When Sb3AsTe2 (P3m1) is calculated with r²SCAN+D4, the mass per unit volume is 6.35 g cm⁻³, the energy relative to competing phases is 18 meV per atom and the total DOS at the Fermi energy is 0.07 per eV per atom.

When LiAg3Mg4Zn4Al4O16 (C2/m) is calculated with r2SCAN, the net spin moment is 0.0 μ_B/atom.

We ran r2SCAN on tetragonal BeNi4Ta (P4/nmm, no. 129) and found that its incompressibility is 229 GPa.

When rhombohedral Bi2Te3 (R-3m, no. 166) is calculated with r²SCAN+D4, the mass per unit volume is 7.50 g cm⁻³ and the energy relative to competing phases is -64 meV per atom. In experiments on Bi2Te3 (R-3m), the density is 7.85 g/cm³ (rhombohedral).

We ran r2SCAN on orthorhombic IrZrSi(112) (Pnma, no. 62) and found that its surface energy is 2.1 J/m^2.

We ran HSE06 on HfTiO4 (C2/m) and found that its calculated direct band gap is 4.35 eV.

When triclinic AlAsI4Br2 (P-1, no. 2) is calculated with r²SCAN+rVV10, the heat of formation is -0.6 eV per atom.

When the (001) surface of Zr6Os4Hg3 (I4/mmm) (slab: large) is calculated with RPBE, the RPBE adsorption energy of H is 0.30 eV.

When Sn2SiSe4 (Pnma) is calculated with r2SCAN, the volume per atom is 30 Å^3/atom.

We ran r²SCAN+rVV10 on trigonal IrBa2(10-10) (P-3m1, no. 164) (remark: perhaps lowered by a distortion) and found that its surface energy is 0.2 J/m^2.

When triclinic Al3Ca8 (P-1, no. 2) is calculated with r2SCAN, the mass per unit volume is 1.89 g cm⁻³, the atomization energy per atom is 2.68 eV per atom and the total DOS at the Fermi energy is 0.34 per eV per atom.

When hexagonal AcCsS2 (P63/mmc, no. 194) is calculated with r2SCAN, the incompressibility is 36 GPa.

We ran r²SCAN, with faces that a learned potential relaxed and DFT didn't on orthorhombic InLiF4 (Pbcn, no. 60) and found that its E_f (5 nm NP, from slabs relaxed by MLIP, not DFT) is -2.889 eV per atom.

We ran r2SCAN on tetragonal Sc2CaO (P4/nmm, no. 129) and found that its volume per atom is 19 Å^3/atom.

When tetragonal SnCd2GeP4 (I-4, no. 82) is calculated with r2SCAN, the incompressibility is 69 GPa.

When orthorhombic WTa3Si2 (Fmm2, no. 42) is calculated with r2SCAN, the volume per atom is 16 Å^3/atom.

We ran r²SCAN+rVV10, with faces that a learned potential relaxed and DFT didn't on corundum-type In2O3 (R-3c) and found that its E_f (5 nm NP, from slabs relaxed by MLIP, not DFT) is -1.734 eV per atom.

When trigonal PtRe (P-3m1, no. 164) is calculated with r2SCAN, the mass per unit volume is 21.16 g cm⁻³, the atomization energy per atom is 6.74 eV per atom and the total DOS at the Fermi energy is 0.75 per eV per atom.

When a neutral vacancy on the Ag sublattice (V(Ag)) in orthorhombic Ta2Ag3Cs6SbTe8Se4 (Fddd, no. 70) (Ag-rich growth conditions) is calculated with r²SCAN+rVV10, the defect formation energy is 1.1 eV.

When orthorhombic AlLi3P2 (Cmce, no. 64) is calculated with r2SCAN, the heat of formation is -0.9 eV per atom.

When monoclinic Ti4Cu2O9 (C2/m, no. 12) is calculated with r2SCAN, the mass per unit volume is 3.81 g cm⁻³, the energy relative to competing phases is 65 meV per atom and the atomization energy per atom is 6.17 eV per atom.

When rhombohedral MgSi4C4O (R3m, no. 160) is calculated with HSEsol, the heat of formation is -0.8 eV per atom.

We ran r²SCAN+rVV10 on orthorhombic MoWSe4 (Ama2, no. 40) and found that its volume per atom is 22 Å^3/atom.

When monoclinic AlCa3NaAs2Se2(10-4) (C2/c, no. 15) is calculated with r²SCAN+rVV10, the surface energy is 0.6 J/m^2.

When rhombohedral LuTlF6 (R-3, no. 148) is calculated with r2SCAN, the heat of formation is -3.1 eV per atom.

We ran r2SCAN on tetragonal Nb5Te4 (I4/m, no. 87) and found that its net spin moment is 0.0 μ_B/atom.

We ran r2SCAN on G-phase Ni16Sc6Ge7 and found that its mass per unit volume is 7.40 g cm⁻³, its energy relative to competing phases is -24 meV per atom, its atomization energy per atom is 4.94 eV per atom and its total DOS at the Fermi energy is 0.66 per eV per atom.

When trigonal Mg2SrN2(01-11) (P-3m1, no. 164) is calculated with r²SCAN+rVV10, the semi-local DFT ionization potential (IP) is 3.03 eV and the semilocal EA is 0.59 eV.

When orthorhombic Al2SrC2 (Amm2, no. 38) is calculated with r2SCAN, the heat of formation is -0.2 eV per atom.

We ran r²SCAN+rVV10 on tetragonal CuSbAs2 (P-4m2, no. 115) (face: (0 0 1)) and found that its surface energy weighted by Wulff facet area fractions is 0.58 J/m^2, its Wulff area fraction of the main facet family is 48 %, its equilibrium morphology flatness is 1.01, its elongation of the equilibrium morphology is 1, its equilibrium morphology sphericity is 0.95 and its energy of formation of a 5 nm nanocrystal is 0.181 eV per atom.

When tetragonal BiMgCs (P4/nmm, no. 129) is calculated with r2SCAN, the heat of formation is -0.6 eV per atom.

We ran r²SCAN+U on a neutral vacancy on the O sublattice (V(O)) in triclinic W3Bi17O34 (P1, no. 1) (O-rich growth conditions) and found that its defect formation energy is 3.1 eV.